Simulation summary

[SCAN] Ir₆FeCr (space group P4/mmm, tetragonal), SL with (m, n) = (1, 1): mean density of states in a window of roughly ±0.4 eV centred on EF = 0.682 states/eV per atom, spin polarization around the Fermi energy = 37.17 %, maximum site-projected spin moment = 3.212 μB
[TM] Sc4Au2TlCd (space group P4/mmm), 2 + 2 superlattice: mean density of states in a window of roughly ±0.4 eV centred on EF = 0.880 states/eV per atom